Simulation summary

PBEsol+SOC run on tetragonal RuFeSc₂ (space group P4/mmm, tetragonal) finished: net magnetic moment = 0.29 μB per atom